Calculated properties

r2SCAN predicts that monoclinic EuTeO4 (P2, No. 3) has a net magnetic moment of 1.00 μB/atom.
r2SCAN predicts that orthorhombic Li2SO4 (Cmcm, No. 63) has an electron density of states mass of 0.65 m_e, an effective density of conduction states at 300 K of 1.3e+19 per cm³, a distance to the next conduction band of 1.58 eV, a hole mass of 2.5 m_e, a hole density of states mass of 2.5 m_e and an effective density of valence states at 300 K of 9.8e+19 per cm³.
r2SCAN predicts that rhombohedral Li6CdPb (R-3m, No. 166) has a resistivity times mean free path along worst axis of 18.3 ×10⁻¹⁶ Ω m².
r2SCAN gives Hf2VRh (P4/mmm) a nearest neighbours (Hf–Rh) of 2.83 Å and a nearest neighbours (Hf–V) of 2.87 Å.
HSE06 gives triclinic C10H28Co2N2O18 (P-1, No. 2) a sizes of the largest moments within atomic spheres (Co) of 2.63 μB.
r2SCAN+U+rVV10 shifted to the HSE06 gap gives CrBr2Cl (C2/m) a refractive index at 589 nm (at 37° from c) of 2.13, a refractive index at 589 nm (along b) of 2.23 and a refractive index at 589 nm (at 19° from a) of 2.32.
r2SCAN gives CoPd2Al8 (C2/m) an electrons per atom (filled shells, Co 3d) of 8.1, a band centre from the Fermi level (filled shells, Co 3d) of -2.01 eV, an electrons per atom (filled shells, Pd 4d) of 9.3, a band centre from the Fermi level (filled shells, Pd 4d) of -4.60 eV, an electrons per atom (filled shells, Al 3p) of 2.2 and a band centre from the Fermi level (filled shells, Al 3p) of -4.28 eV.
r2SCAN predicts that tetragonal Ba5Pt2Sn (I4/mcm, No. 140) has a states at Fermi level with spin-orbit coupling of 0.83 per eV per atom.
r2SCAN+rVV10 predicts that rhombohedral Na4La3CeS8 (R-3m, No. 166) has a site moments (Ce) of 0.99 μB.
r2SCAN shifted to the HSE06 gap + SOC predicts that rhombohedral Sr2NAt (R-3m, No. 166) has a refractive index at long wavelengths of 2.35, an electronic permittivity of 5.51, a refractive index at 589 nm of 2.57, a birefringence at long wavelengths of 0.061, a birefringence at 589 nm of 0.050 and an onset of direct absorption at 1 per μm of 2.51 eV.
r2SCAN+rVV10 predicts that orthorhombic Ag2PtBr5 (Cmcm, No. 63) has a colour CIELAB (L*) of 56, a colour CIELAB (a*) of 7, a colour CIELAB (b*) of 13 and a colour CIELAB (C*) of 15.
r2SCAN shifted to the HSE06 gap predicts that tetragonal Nd2MoO6 (I41/acd, No. 142) (remark: 4f levels left out) has an onset of direct absorption at 1 per μm of 3.99 eV, a theoretical onset above band gap of 0.14 eV, an onset of direct absorption at 10 per μm of 4.82 eV, a direct absorption at 589 nm of 0.00 per μm and an efficiency of an ideal solar cell 0.5 μm thick by direct absorption of 0.0 %.
r2SCAN+rVV10 shifted to the HSE06 gap predicts that tetragonal AgIn4AlTe8 (P-42m, No. 111) has a theoretical onset above band gap of 0.08 eV, an onset of direct absorption at 10 per μm of 2.35 eV, a direct absorption at 589 nm of 8.6 per μm and an efficiency of an ideal solar cell 0.5 μm thick by direct absorption of 30.2 %.
r2SCAN gives rhombohedral K4NaF6 (R-3c, No. 167) a plasma frequency of 0.34 eV, a rms Fermi velocity of 0.27 ×10⁵ m/s, a resistivity times mean free path of 134 ×10⁻¹⁶ Ω m², a lowest plasma frequency of 0.27 eV, a highest plasma frequency of 0.37 eV and a resistivity times mean free path along best axis of 122 ×10⁻¹⁶ Ω m².
r2SCAN predicts that hexagonal LaRh3Pd2 (P6/mmm, No. 191) has an absorption of a small sphere in water (400 to 700 nm) of 15 μm²/μm³ and an absorption of a small sphere in water (700 to 1350 nm) of 3.8 μm²/μm³.
r2SCAN predicts that monoclinic InF2 (C2/c, No. 15) has an elastic constant (C44) of 35.6 GPa, an elastic constant (C55) of 18.3 GPa, an elastic constant (C66) of 19.3 GPa, an elastic constant (C15) of -1.2 GPa, an elastic constant (C25) of -2.6 GPa and an elastic constant (C35) of -8.2 GPa.
r2SCAN gives trigonal LaAgAu2Ga2 (P-3m1, No. 164) a formation energy of -0.56 eV/atom.
r2SCAN gives hexagonal Mg6AuBi2 (P-62m, No. 189) a states at Fermi level with spin-orbit coupling of 0.16 per eV per atom.
r2SCAN predicts that cubic TbFe4P12 (Im-3, No. 204) has a plasma frequency of 1.60 eV, a rms Fermi velocity of 1.72 ×10⁵ m/s and a resistivity times mean free path of 38.7 ×10⁻¹⁶ Ω m².
r2SCAN+rVV10 predicts that monoclinic PTeS3 (P21/c, No. 14) has an electrons per atom (filled shells, P 3p) of 2.9, an electrons per atom (filled shells, Te 5s) of 1.9, a band centre from the valence band top (filled shells, Te 5s) of -10.82 eV, an electrons per atom (filled shells, Te 5p) of 3.6, a band centre from the valence band top (filled shells, Te 5p) of -2.91 eV and an electrons per atom (filled shells, S 3p) of 4.4.
r2SCAN predicts that rhombohedral La6CoRu (R-3, No. 148) has a unscreened plasma energy of free electrons of 2.46 eV, a least unscreened plasma energy over polarisations of 2.37 eV, a lowest plasmon of 9.67 eV, a plasmonic quality −ε1/ε2 at 633 nm of 0.18, a sunlight absorbed by an opaque piece of 39 % and a daylight through a 10 nm film of 24 %.
r2SCAN+rVV10 gives triclinic In5SnSb3Te (P1, No. 1) a formation energy of -0.20 eV/atom.
r2SCAN shifted to the HSE06 gap predicts that orthorhombic CsLiTiS3 (Cmcm, No. 63) has a theoretical onset above band gap of 0.33 eV, an onset of direct absorption at 10 per μm of 2.60 eV, a direct absorption at 589 nm of 0.00 per μm and an efficiency of an ideal solar cell 0.5 μm thick by direct absorption of 12.9 %.
r2SCAN+U predicts that tetragonal BiMnRuO6 (P42nm, No. 102) has a mean Bader charge (Bi) of 2.38 e, a mean Bader charge (Mn) of 1.89 e, a mean Bader charge (Ru) of 2.06 e and a mean Bader charge (O) of -1.06 e.
r2SCAN gives hexagonal Sc5Rh3 (P63/mcm, No. 193) a nearest neighbours (Sc–Rh) of 2.73 Å.
r2SCAN shifted to the HSE06 gap predicts that monoclinic BaHfGe2O7 (C2, No. 5) has a refractive index at 589 nm (at 20° from c) of 1.81, a refractive index at 589 nm (along b) of 1.84 and a refractive index at 589 nm (at 29° from a) of 1.86.
HSE06 predicts that orthorhombic Sc5SbTe4 (Immm, No. 71) has a theoretical band gap of 0.00 eV.
r2SCAN+rVV10 predicts that trigonal NaLiPuBr6 (P-31c, No. 163) has a sizes of spin moments (with spin-orbit coupling, Pu) of 3.82 μB and a net spin moment (with spin-orbit coupling) of 3.86 μB per formula unit.
r2SCAN gives TiPd5Cu2 (I4/mmm) a reflectance (450 nm) of 68 %, a reflectance (550 nm) of 69 %, a reflectance (633 nm) of 67 % and a reflectance (650 nm) of 67 %.
r2SCAN+rVV10 gives SrLa2Se3 (P-3m1) a nearest neighbours (La–Se) of 3.00 Å and a nearest neighbours (Sr–Se) of 3.09 Å.
r2SCAN+rVV10 predicts that monoclinic Bi3AmS6 (P21/m, No. 11) has a nearest neighbours (Bi–S) of 2.64 Å and a nearest neighbours (Am–S) of 2.86 Å.
r2SCAN gives hexagonal CsNdO2 (P63/mmc, No. 194) a bulk over shear modulus of 2.08, a longitudinal sound speed of 4.45 km/s, a transverse sound speed of 2.41 km/s, a mean sound speed of 2.69 km/s, a Debye temperature of 293 K and a minimum lattice thermal conductivity of 0.69 W/(m K).